Calculated properties

| formula | system | theory | remark | result |
|---|---|---|---|---|
| β-Si3N4(0001) terminated with 6.0 OH nm⁻² and 6.0 NH nm⁻² | ordered monolayer of the silanetriol C4H12O3Si (O-H* + R-Si(OH)3 → O-Si(OH)2R* + H2O, R = butyl), coverage 4 molecules nm⁻², 2 per surface cell | rev-vdW-DF2 | this kind of calculation missed its lab check; such changes were mostly too negative; the silanes aren't cross-linked | work function shift relative to the uncoated surface, from the vacuum potential step in the absence of band bending -1.65 eV |
| the gas-phase dissociative ionization e⁻ + InCl(OH2) → In(OH2)⁺ + Cl + 2 e⁻ | - | PBE0-D3(BJ)//ωB97X-D3(BJ) | not checked against measurements | thermochemical threshold at 0 K 9.67 eV |